- α-quartz SiO2 (P3221), C on O's site next to interstitial K, in its lowest form at each charge: HSE (remark: depends on the cell's size; not checked against measurements) trace of the relaxation volume tensor for q = +1, EF at the VBM 41.0 Å^3, V_rel (q = +1, EF = CBM) 57.8 Å^3
- monoclinic HfO2 (P21/c), La on Hf's site next to interstitial H, in its lowest form at each charge: r²SCAN (remark: not checked against measurements) trace of the relaxation volume tensor for q = +1, EF at the VBM 13.2 Å^3, V_rel (q = +1, EF = CBM) 14.1 Å^3